First-principles data

Within r2SCAN, the (1 0 0) face of double perovskite WCuSr2O6 (10.7 Å film) is found to have an E_surf of 1.1 J m-2.
The (1 1 0) face of Cr2Mg2O7 [C2/m] (9.9 Å film) was studied in HSEsol (remark: doubtful: it includes the strain energy of another functional's geometry), where its E_surf equals 0.3 J m-2.
Within AM05, the (110) surface of NiAu4Zn3 [P4/mmm] (4.4 Å film) (remark: doubtful: it includes the strain energy of another functional's geometry) is found to have an E_surf of 1.3 J m-2.
The (3 1 1) face of Ir (13.9 Å film) was studied in HSE03 (remark: doubtful: it includes the strain energy of another functional's geometry), where its E_surf equals 3.2 J m-2.
Within SevenNet-l3i5 (machine-learned potential), the (100) surface of UPTe [I4/mmm] (6.0 Å film) is found to have an E_surf of 0.8 J m-2.
The (1 0 0) face of YBO2Se [Cmc2_1] (8.4 Å film) was studied in PBEsol, where its E_surf equals 0.5 J m-2.
Within HSE06, the (100) surface of FrNa2SbS4 [I-42m] (11.0 Å film) is found to have an E_surf of 0.2 J m-2.
Within HISS, the (11-20) surface of AgCuF6 [R-3] (5.2 Å film) (remark: doubtful: it includes the strain energy of another functional's geometry) is found to have an E_surf of 0.5 J m-2.
Within SOGGA, the (1 1 0) face of AlCu2Pt [F-43m] (8.4 Å film) (remark: doubtful: it includes the strain energy of another functional's geometry) is found to have an E_surf of 1.7 J m-2.
Within r2SCAN+rVV10, the (1 0 0) face of Al4CuNiRu2 [I4mm] (6.0 Å film) (remark: doubtful: it includes the strain energy of another functional's geometry) is found to have an E_surf of 2.4 J m-2.
The (0 0 1) face of In6TiSc5 [Immm] (6.6 Å film) was studied in vdW-DF (remark: doubtful: it includes the strain energy of another functional's geometry), where its E_surf equals 0.9 J m-2.
The (11-20) surface of Nb2SC MAX phase [P63/mmc] (8.2 Å film) was studied in PBEsol, where its E_surf equals 2.2 J m-2.
Within HISS, the (100) surface of Cd5S3Te2 [Imm2] (4.3 Å film) (remark: doubtful: it includes the strain energy of another functional's geometry) is found to have an E_surf of 0.3 J m-2.
The (1 0 0) face of NiPd3Fe2 [C2/m] (7.9 Å film) was studied in PET-OMat-S (machine-learned potential), where its E_surf equals 1.8 J m-2.
The (101) surface of Zr2N2O [I4/mmm] (11.3 Å film) was studied in GAM (remark: doubtful: it includes the strain energy of another functional's geometry), where its E_surf equals 0.8 J m-2.
Within BEEF-vdW, the (11-20) surface of HfTi3Bi2P2 [P3m1] (9.2 Å film) (remark: doubtful: it includes the strain energy of another functional's geometry) is found to have an E_surf of 1.4 J m-2.
Within PET-OMAD-S (machine-learned potential), the (110) surface of TiPdZnAl [F-43m] (6.5 Å film) is found to have an E_surf of 1.5 J m-2.
The (100) surface of Ta2WB2 [P4/mbm] (18.2 Å film) was studied in vdW-DF3-opt1 (remark: doubtful: it includes the strain energy of another functional's geometry), where its E_surf equals 4.0 J m-2.
Within HSE06, the (0 1 0) face of Sn3Ni3Au [Cm] (6.0 Å film) (remark: doubtful: it includes the strain energy of another functional's geometry) is found to have an E_surf of 1.2 J m-2.
Within PET-OMAD-S (machine-learned potential), the (110) surface of CuZnAs [F-43m] (4.1 Å film) is found to have an E_surf of 0.6 J m-2.
Within MACE-MPA-0 (machine-learned potential), the (1 1 0) face of CuMoZr2 [P4/mmm] (4.7 Å film) is found to have an E_surf of 1.6 J m-2.
Within MACE-MPA-0 (machine-learned potential), the (1 0 0) face of Zr5NO2 [C2/c] (10.1 Å film) is found to have an E_surf of 1.8 J m-2.
Within PET-OMAD-S (machine-learned potential), the (1 0 0) face of RhCuSrSb2 [P4/nmm] (6.8 Å film) is found to have an E_surf of 0.7 J m-2.
Within r2SCAN+rVV10, the (0 0 1) face of SnSr2S3 [C2/c] (15.9 Å film) is found to have an E_surf of 0.6 J m-2.
The (10-10) face of Zr8Sc [P6/mmm] (14.9 Å film) was studied in PET-MAD-S 1.6 (machine-learned potential), where its E_surf equals 1.9 J m-2.
The (1 1 1) face of PtK2 [Fm-3m] (8.6 Å film) was studied in PBEsol, where its E_surf equals 0.2 J m-2.
The (0 0 1) face of Sn4Cu2Ni [C2/m] (15.4 Å film) was studied in HSE06 (remark: doubtful: it includes the strain energy of another functional's geometry), where its E_surf equals 0.7 J m-2.
Within HSE06, the (11-20) surface of Ac2S2Te [P-3m1] (9.7 Å film) is found to have an E_surf of 0.6 J m-2.
Within PET-OMAD-S (machine-learned potential), the (10-10) surface of CaCu2Si [P63/mmc] (10.5 Å film) is found to have an E_surf of 1.4 J m-2.
The (1 0 1) face of PtIr8 [I4/mmm] (3.5 Å film) was studied in PBEsol, where its E_surf equals 3.1 J m-2.
Within HSE06, the (1 0 0) face of perovskite RuYO3 (5.8 Å film) (remark: doubtful: it includes the strain energy of another functional's geometry) is found to have an E_surf of 1.6 J m-2.
Within HSE06, the (1 0 0) face of Zn2AuLaGe [I4mm] (8.5 Å film) (remark: doubtful: it includes the strain energy of another functional's geometry) is found to have an E_surf of 1.1 J m-2.